DFT results

## ZnScGaSe2STe (P1)
LAK results
remark: doubtful: it includes the strain energy of another functional's geometry
enthalpy of formation: -1.02 eV atom⁻¹

## ordered Zn0.75Cd0.25Sn2 (Pm-3m)
vdW-DF3-opt1 results
calculated band gap Eg: 0.00 eV

## half-Heusler LiZnP, at p = 9 GPa
rSCAN results
calculated lowest direct bandgap: 2.777 eV

## ordered MgSe0.4Te0.6 (I-4m2), under uniaxial strain of +0.8% in the [001] direction
HSEsol results
calculated lowest direct bandgap: 2.892 eV

## ordered Mg0.5Hg0.5S (R-3m), biaxial ε∥ = +1%, (0001) plane
r²SCAN+D3(BJ) results
static dielectric constant: 8.0

## ordered Ge0.5SiSn0.5C (I-4m2)
AM05 results
enthalpy of formation: 0.46 eV atom⁻¹

## PdCuBiO (P4/nmm)
r²SCAN+SOC results
calculated band gap Eg: 0.00 eV

## K2HgBr3Cl (Cm)
r²SCAN results
volume: 33.0 A^3/atom

## Mn3Co (Pm-3m)
HSE06 results
remark: doubtful
calculated band gap Eg: 0.00 eV

## ordered Ru5Si0.5Ge0.5 (C2/m)
HSEsol results
density of states N(E) averaged over approximately EF ± 0.4 eV: 0.730 states/eV per atom

## TlK4CuO2S (P4/mmm)
GW (G0W0@PBEsol) results
calculated lowest direct bandgap: 2.331 eV

## BaMgAsH (P4/nmm)
r²SCAN results
volume: 23.1 A^3/atom